Computed values

* 4H-carborundum, complex of Be incorporated on the Si sublattice and Ti incorporated on the Si sublattice (Be_Si–Ti_Si), 4H polytype, charge -1, spin 1/2, on the hexagonal site of Si and the quasi-cubic site of Si, about C1 symmetry, nucleus: Si with 4 C at 1.86 to 1.90 Å, 1.86 Å from the atom with the most spin, the 2nd highest in isotropic coupling's size of 3 such: DD-PBE0 on HSE06 geometries atomic spin population (Voronoi partitioning) 0.005 electrons
* amorphous In-Zn mixed oxide with a molar In-to-Zn ratio of 1:3, Zn atom (bonded to 4 O at 1.91 to 2.06 Å), defect-free, quenched sample 5: LAK on r2SCAN geometries (remark: such values missed their lab check; a learned potential made the glass) ⁶⁷Zn NQCC (C_Q) 29.4 MHz
* Ir(cyclo[CCHCHCHCH])(cod)* dissociation on Ir(211) (yielding Ir(cod)* + cyclo[CCHCHCHCH]*), cod: 1,5-cyclooctadiene: harmonic transition-state theory on RPBE//rev-vdW-DF2 (remark: an adsorbate's ring lies on the surface, and has nearly left its metal; no saddle, and the path may rise further) log10(kf/s⁻¹) at 200 °C 7.6, log10(kf/s⁻¹) at 300 °C 8.5, log10(kf/s⁻¹) at 400 °C 9.1
* reaction Rh(CH2CHCHCH2)(Cp)* + O* → Rh(Cp)* + CH2CHCH(CH2)O* on Rh(100): rev-vdW-DF2 (remark: this method puts whole depositions too far uphill; an adsorbate's ring lies on the surface, and has nearly left its metal) reaction energy with each species adsorbed separately 0.31 eV